Computed values

We ran r2SCAN+D3(BJ) on 1T-HfS2 (P-3m1) and found that its lowest optical phonon at the zone centre (negative if imaginary) is 157.9 cm⁻¹.